Computed values

Formula	System	Method	Remark	Isotropic component of the ¹⁷⁷Hf hyperfine tensor [MHz]	¹⁷⁷Hf anisotropic hyperfine parameter b (A∥ = a + 2b) [MHz]
monoclinic hafnium dioxide	S–vacancy defect pair (SO–VHf), charge -1, spin 1/2, on the O site with 3 Hf at a mean 2.08 Å, about C1 symmetry, nucleus: Hf with 7 O at 1.98 to 2.24 Å, 3.82 Å from the atom with the most spin	r2SCAN on HSE06 geometries	this charge is never the stable one; the isotropic part lacks core polarization	-3.54	0.75